{"formula": "single quintuple layer of Ga2Se2Te in the α-In2Se3 type with Se-Ga-Se-Ga-Te atomic sheets from the bottom", "case": "AbCaB (6-fold/6-fold, centred middle anion) vs. polar phase with 4-fold metal at bottom, cell fixed at the polar one", "xc": "r2SCAN+rVV10", "remark": "not checked against measurements; the gap closes away from the polar form, so it's sensitive to the k-mesh", "energy relative to the polar form [meV per 5-atom cell]": 528.02}
{"formula": "monolayer AlInSSe2 in the α-In2Se3 structure (bottom to top: Se-Al-S-In-Se)", "case": "AbBaC polar variant clamped to the reference lattice, the reference being the polar form with tetrahedral metal at the bottom", "xc": "r²SCAN", "remark": "not checked against measurements", "energy relative to the polar form [meV per 5-atom cell]": 2.30}
{"formula": "α-In2Se3-type monolayer AlGaTe3 (Te-Al-Te-Ga-Te, bottom to top)", "case": "the polar form is the one with its fourfold metal below, lowest form kept from a search in a 2×2 cell, on the polar form's lattice, space group P3m1", "xc": "r2SCAN+rVV10", "remark": "not checked against measurements; the gap closes away from the polar form, so it's sensitive to the k-mesh; the polar form is unstable; only roughly relaxed, and may have returned to the polar or another known form", "energy relative to the polar form [meV per 5-atom cell]": -346.00}
{"formula": "single quintuple layer of Ga2S2Se in the α-In2Se3 type with S-Ga-S-Ga-Se atomic sheets from the bottom", "case": "E(reversed) − E(polar, fourfold metal below), reversed form on its own relaxed lattice", "xc": "r²SCAN", "remark": "not checked against measurements", "energy relative to the polar form [meV per 5-atom cell]": 27.96}